Nb2VC2 (C2/m), (001) surface, ending in V over NbC by r2SCAN meta-GGA → tensile surface stress averaged over directions 1.0 N/m
LiEuSb (001) surface (Pnma), Eu-terminated, with Sb beneath by r²SCAN+rVV10 → tensile surface stress averaged over directions 0.2 N/m
SrBe₁₃ (100) surface (Fm-3c), terminated by half a layer of Sr, with 2 Be beneath by r2SCAN meta-GGA → tensile surface stress averaged over directions 1.8 N/m
SrRh₅As₂ (011) surface (Immm), terminated by half a layer of Sr, with Rh beneath by r2SCAN meta-GGA → tensile surface stress averaged over directions 1.9 N/m